## bare NiAl(110), surface Al atom (bonded to 6 Ni and 3 Al, and to F of the adsorbate; 0.2 Å above the adsorbate-free surface's top heavy atom; one of 4 alike) beside intact adsorbed MoF6, coverage 1.08 per nm²
r2SCAN+rVV10 results
remark: partly dissociated, with a bond stretched by over 18%
shortest bond length Al-Ni: 2.47 Å
longest bond length Al-Ni: 2.66 Å
shortest bond length Al-Al: 2.83 Å
longest bond length Al-Al: 2.99 Å
bond length Al-F (to the adsorbate): 1.82 Å